1. beta-Ga2O3 (C2/m), Li on Ga's site, charge +1, spin 3/2, on the Ga site with 4 O at a mean 1.84 Å, about Cs symmetry, nucleus: O with 2 Ga at 1.89 to 2.01 Å and 1 Li at 1.92 Å, 2.98 Å from the atom with the most spin, mean of 2 alike: DD-PBE0 on HSE06 geometries (remark: the ground state is unsure) isotropic ¹⁷O hyperfine coupling a -20.7 MHz, axial ¹⁷O hyperfine coupling b (A∥ = a + 2b) -42.0 MHz, quadrupole coupling eQVzz/h of ¹⁷O -12.4 MHz, net spin on the atom (in its Voronoi cell) 0.826 electrons
2. polar orthorhombic (Pca21) HfO2 with Sr on 3.12% of the cation sites and compensating vacancies on 1.56% of the O sites, (001) film, +2% biaxial strain, one Hf31SrO63 SQS, lowest-barrier unconstrained switching path found, 32 f.u.: r2SCAN+rVV10 (remark: not checked against measurements; the path passes a structure below both polar states; its saddle is one of uniform reversal) switching barrier 19.7 meV per formula unit
3. amorphous In-Ga mixed oxide with a molar In-to-Ga ratio of 1:5, Ga atom (bonded to 5 O; 3.85 Å from the defect) at interstitial H (charge -1; as H on metal; nearest metals Ga at 1.5 Å, Ga at 3.0 Å, Ga at 3.0 Å, Ga at 3.2 Å and Ga at 3.3 Å): r²SCAN (remark: not checked against measurements; a learned potential made the glass; usually not the lowest form at this charge; without the cell's charged background, about 0.2 eV higher per unit of positive charge; with the core hole its sign may differ) initial-state Ga 1s binding-energy shift (relative to its element's mean in the defect-free film) -0.02 eV, initial-state Ga 1s binding-energy shift (relative to the same atom without the defect) -0.06 eV
4. formation of H2S and CdBr(OH)(H2O)2 from HBr and Cd(OH)(SH)(H2O)2 in aqueous solution, 1 M in pure H2O, no dissociation, no explicit solvent waters: PBE0-D3(BJ)/SMD//B3LYP-D4 (remark: checked against only a few measurements) Gibbs energy of reaction at 25 °C -62.7 kJ/mol
5. zircon-type hafnium silicate, Ni_Hf defect, charge -2, spin 1, about C2v symmetry, nucleus: Ni with 6 O at 2.07 to 2.20 Å, part of the defect and with the most spin: PBEsol on HSE06 geometries (remark: transition-metal guests' couplings missed their lab check; the orbital term is left out, and may be large) axial ⁶¹Ni hyperfine coupling b (A∥ = a + 2b) 5.21 MHz
6. alpha-quartz silica (P3_221), Na_i-Ge_Si associate, total magnetic moment 1 μB for q = 0 and 0 μB for q = -1, metastable configuration at q = -1: HSE (remark: one charge is never the lowest (negative U); such barriers missed their lab check, and real ones can be far lower) classical capture barrier from the configuration-coordinate curves (electron capture at charge 0) 0.05 eV, Marcus capture barrier (electron capture at charge 0) 0.04 eV, Marcus capture barrier (hole capture at charge -1) 1.79 eV
7. GaN(0001) with 75 % F coverage relative to top-layer Ga, reaction Ga(OCH3)2* + F* + CH3OH(g) → Ga(OCH3)3* + HF(g) at a top Ga atom (originally bonded to 3 N and 3 F), surface unit cell of 1.40 nm²: RPBE//r2SCAN+rVV10 (remark: not checked against measurements; a state may be metastable; the polar slab has an unscreened field) reaction energy of the ligand's uptake 0.21 eV
8. B3 aluminum phosphide, B_P defect, neutral charge state, spin moment 2 μB, defect density 1×10²⁰ cm⁻³: HSE06 (partly with r2SCAN force constants) + T-matrix and Boltzmann transport (remark: the same calculation in r2SCAN missed its lab check; leaves out scattering by the defect's spin or reorientation; rough, as its electronic state depends on the k-points; rough, as an atom is too loosely held to be harmonic) mean phonon-defect scattering rate from the force-constant change alone (1 THz) 4.1 ns⁻¹, mean phonon-defect scattering rate from the force-constant change alone (1.5 THz) 160 ns⁻¹, mean phonon-defect scattering rate from the force-constant change alone (2 THz) 150 ns⁻¹, mean phonon-defect scattering rate from the force-constant change alone (3 THz) 110 ns⁻¹, mean phonon-defect scattering rate from the force-constant change alone (4 THz) 64 ns⁻¹, mean phonon-defect scattering rate from the force-constant change alone (6 THz) 73 ns⁻¹
9. uncovered, distorted (100) face of TaN in its cubic phase, N atom (bonded to 3 Si, and to Ta of the surface) of intact adsorbed trisilylamine, θ = 0.65 nm⁻²: RPBE ΔSCF on r2SCAN+rVV10 geometries (remark: not checked against measurements; the thin slab distorts; the surface is metastable, as it has a lower form; the slab is probably too thin, so it may be 0.4 eV off; at best metastable, as a reacted form is lower; a bond of the surface opens) core-level N 1s binding-energy shift (relative to N bonded to 3 Si in gaseous SiH3(NSi2H6), after adding the adsorbate-free surface's work function) -2.15 eV
10. bare C54-TiSi2(001), surface Si atom (bonded to 2 Si and 4 Ti, and to O of the adsorbate; 0.1 Å below the adsorbate-free surface's top heavy atom) beside reacted SO2 (split into 2 × O (on Si and Ti) and S (on Si and Ti)), coverage 0.64 per nm²: RPBE ΔSCF on r2SCAN+rVV10 geometries (remark: its lab check passed, but had no case like this; the thin slab distorts; the surface is metastable, as it has a lower form; other products may be lower) core-level Si 2p3/2 binding energy (from the Fermi level, calibrated to one measured line) 99.91 eV, core-level Si 2p3/2 binding-energy shift (relative to the substrate's own line) 0.83 eV
11. WC (P-6m2), WC-type structure, in tension along [10-11], other stresses relaxed: r²SCAN volume change (at 13.8% tensile strain) 7.8 %, volume change (at 15% tensile strain) 8.2 %
12. step Al(CH3)2I* → Al(CH3)I* + CH3* on the (001) surface of η2-CuAl (b < c < a) with Al/Cu termination: rev-vdW-DF2 Al-C distance in the transition state (breaking bond) 2.87 Å, magnitude of the transition state's imaginary frequency (rigid slab) 41 cm-1, net Bader charge on the adsorbate in the transition state -0.40 e, zero-point correction to the forward barrier -0.02 eV
13. amorphous In-Ga-Zn oxide (In:Ga:Zn = 3:2:1), Zn atom (bonded to 4 O; to 5 O without the defect; 2.83 Å from the defect) at interstitial H (charge +1; as a hydroxyl; nearest metals Ga at 2.4 Å, Zn at 2.4 Å, Zn at 2.6 Å, In at 2.6 Å and In at 2.7 Å): LAK on r2SCAN geometries (remark: such values missed their lab check; a learned potential made the glass) quadrupole coupling C_Q of ⁶⁷Zn 21.5 MHz
14. the reaction CoCl2* + Si* → CoCl* + SiCl* on Si-terminated CoSi2(111) precovered with 16.1 Si per nm², 1.12 nm² cell: harmonic transition-state theory on optB88-vdW//rev-vdW-DF2 (remark: the same calculation in rev-vdW-DF2 missed its lab check on clean surfaces' barriers; the barrier may be too low, as DFT didn't follow the whole path; DFT didn't follow the whole path) log10 of the backward rate constant in s⁻¹ (300 °C, per site at unit coverages) 10.0
15. formation of Rh(PF3)4 and HCl from RhH(PF3)4 and a free Cl atom via gas-phase abstraction: ωB97X-D3(BJ) activation entropy at 298 K and 1 bar (from separated reactants, doublet path) -108.9 J/(mol K), zero-point contribution to the activation enthalpy (from separated reactants, doublet path) -4.2 kJ/mol
16. Pca2₁ ZrO2 with Ge on 3.12% and Ti on 3.12% of the cation sites, mechanically free, single SQS configuration Zr30GeTiO64, uniform polarization flip, spacer layers turn polar and polar layers turn into spacers: r2SCAN+rVV10 mean travel of the anions relative to the cations 0.513 Å, effective charge of an anion over its travel -1.95 e